r2SCAN meta-GGA run on HfWO4(110) (#109), thickness t = 9.6 Å finished: nearest-neighbor distance averaged over all atoms = 1.931 Å, film thickness (nucleus to nucleus) = 9.518 Å, separation of the closest pair of atoms = 1.816 Å
GGA-PBEsol run on LaYAgAl (F-43m), (110) surface, 5.2 Å film (remark: doubtful) finished: average DOS within approximately ±0.2 eV of the Fermi level = 1.324 states/eV per atom
r2SCAN meta-GGA run on CaY2Ag6 (#191) finished: unit cell dimension a = 8.197 Å, lattice parameter c = 3.440 Å, crystallographic density Dx = 7.176 g/cc, nearest-neighbor distance averaged over all atoms = 2.888 Å, separation of the closest pair of atoms = 2.718 Å
GGA-PBEsol run on MgTi2CrIr2Al2 (#115), point defect Au_{Ir} (14-fold site), on 1 of 8 sublattice sites (remark: doubtful) finished: net spin magnetic moment per cell = 0.028 Bohr magnetons
r2SCAN meta-GGA run on TiFeCoGa (F-43m), (110) surface, 4.1 Å film (remark: doubtful) finished: calculated band gap = 0.0 eV
r2SCAN meta-GGA run on Mo2CoNi2Si4(10-10) (#164), thickness t = 9.8 Å finished: nearest-neighbor distance averaged over all atoms = 2.313 Å, film thickness (nucleus to nucleus) = 8.910 Å, separation of the closest pair of atoms = 2.148 Å
GGA-PBEsol run on Ga7P5Sb2 (#8), point defect Zn_{Ga} (site 3 of 7), on 1 of 21 sublattice sites (remark: doubtful) finished: net spin magnetic moment per cell = 0.242 Bohr magnetons, largest on-site spin moment = 0.030 Bohr magnetons
HSE06 hybrid DFT run on ZrCoSi (Cmcm) finished: calculated band gap = 0.0 eV
HSE06 hybrid DFT run on Mg3ZnW4O16 (#5) finished: average volume per atom = 11 Å^3/atom
GGA-PBEsol run on shortite Na2Ca2C3O9, point defect Cl_{O} (site 3 of 4), with 2.78% chlorine finished: net spin magnetic moment per cell = 1 Bohr magnetons, largest on-site spin moment = 0.204 Bohr magnetons
GGA-PBEsol run on Rh4Ni3Ge (#139) (remark: doubtful) finished: magnetic moment per atom = 0.2 μB/atom
v2-sregTM run on MoOCl3 (#14), point defect Nb_{Mo}, on 1 of 8 sublattice sites (remark: doubtful: the moment doesn't fit the electron count, so bands are partly filled on this k-mesh) finished: net spin magnetic moment per cell = 7.138 Bohr magnetons, largest on-site spin moment = 0.816 Bohr magnetons
PET-MAD-S 1.6+D3(BJ) (machine-learned potential) run on CsHg2TlTe3Se (#1) finished: speed of sound (shear waves, polycrystal) = 1.101 km s⁻¹, ΘD (elastic) = 107.6 K
HSE06 hybrid DFT run on Y2PtNi3Si4 (#115), point defect Sb_{Si} (site 1 of 3), on 1 of 16 sublattice sites finished: average DOS within approximately ±0.4 eV of the Fermi level = 0.347 states/eV per atom
r2SCAN+D3(BJ) run on Cs2ReFBr5 (I4mm), (100) surface, 3.7 Å film (remark: not the ground state) finished: surface energy per unit area = 0.2 J m-2
r2SCAN meta-GGA run on Ba4GaO (#31), neutral point defect V_{Ba} (13-fold site), 24-site supercell finished: largest host-atom relaxation distance = 3.210 Å
GGA-PBEsol run on Pd2AgSn4(10-11) (#166), thickness t = 3.7 Å (remark: doubtful) finished: average DOS within approximately ±0.2 eV of the Fermi level = 0.723 states/eV per atom
TM run on CmO (#225) (remark: not the ground state; doubtful) finished: average DOS within approximately ±0.4 eV of the Fermi level = 0.494 states/eV per atom, near-EF spin polarization = -41.49 %
BLYP run on NaGeBiTe3 (#156), neutral point defect V_{Bi}, 24-site supercell (remark: doubtful: the moment doesn't fit the electron count, so bands are partly filled on this k-mesh) finished: net spin magnetic moment per cell = 0.592 Bohr magnetons, largest on-site spin moment = 0.082 Bohr magnetons
PBEsol+D3(BJ) run on KSbF6 (Fm-3m), (001) surface, 4.5 Å film finished: calculated direct gap Eg,dir = 4.899 eV
HSE06 hybrid DFT run on SrCaGa4O8 (Imm2), neutral O interstitial, 28-atom cell finished: calculated widest gap in the density of states around EF = 4.456 eV, calculated E_gap (HOMO-LUMO) = 4.456 eV
BEEF-vdW run on Co2Ni(001) (#141), thickness t = 15.5 Å finished: magnetic moment per atom = 1.3 μB/atom
MACE-MPA-0 (machine-learned potential) run on Nb4CrFeB4 (#83) finished: speed of sound (shear waves, polycrystal) = 4.570 km s⁻¹, ΘD (elastic) = 672.5 K
HISS run on Nb3Ru (P4/mmm), neutral Nb vacancy (next to 4 Nb and 4 Ru), 32-atom cell finished: average DOS within approximately ±0.4 eV of the Fermi level = 0.559 states/eV per atom